Calculated properties

According to r²SCAN, the (112) face of calcium stannate (I4/mcm, no. 140) (remark: perhaps lowered by a distortion) has a surface energy per unit area of 1.34 J m⁻².
At the r²SCAN level, LiPd2PtB (P-62m, no. 189) shows a ρ of 10.37 g/cc, a decomposition energy ΔEd (compound minus competing phases) of 3 meV/atom, a cohesive energy Ec of 4.76 eV per atom and a D(EF) of 0.25 per eV per atom.